Computed values

According to PBE0-D3(BJ)//ωB97X-D3(BJ), the gas-phase dissociative electron attachment e⁻ + PHEt → PEt + H⁻ (remark: not checked against measurements) has a thermochemical threshold energy at 0 K of 2.55 eV. According to HSE06 on r2SCAN geometries, a Ga atom (bonded to 4 O; 3.21 Å from the defect) at an O vacancy (charge 0; the missing O was bonded to 2 In and 1 Ga; nearest metals In at 1.5 Å, In at 2.0 Å, Ga at 2.9 Å, Ga at 3.2 Å and In at 3.2 Å) in a-InGaZnO4 at a low density of 5.53 g/cm³ (remark: such values missed their lab check; a learned potential made the glass) has a quadrupole coupling C_Q of ⁷¹Ga of -12.6 MHz. At the r2SCAN meta-GGA level, a N-on-Ga antisite defect (N_Ga) in wurtzite GaN (charge +2, Cs symmetry, local vibrational mode: the highest of 7, mainly a stretch of N-N) shows an isotope shift of the harmonic wavenumber (¹⁵N in place of ¹⁴N at the defect's N) of -23.4 cm-1 and an isotope shift of the harmonic wavenumber (¹⁵N in place of ¹⁴N at an N 1.30 Å from the defect's N) of -13.0 cm-1. According to DFT-LDA, Sc,Nb-codoped polar orthorhombic HfO2 (Pca2₁) with 12.5% Sc and 12.5% Nb on the cation sites (stress-free, one quasi-random Hf24Sc4Nb4O64 cell) (remark: not checked against measurements) has a mean optical permittivity of 5.43.